Ni₂Sr₂Si₅Ge (Amm2) by DFT-LDA (remark: doubtful: it includes the strain energy of another functional's geometry) → mixing enthalpy with respect to I4mm SrNiSi₃ and I4mm SrNiGe₃ 2.440 meV/atom